LiHoO2 (space group P21/c) was studied in DFT-HSE06, where its mass density equals 6.66 g/cm^3 and its ΔE vs. competing phases equals 9 meV per atom.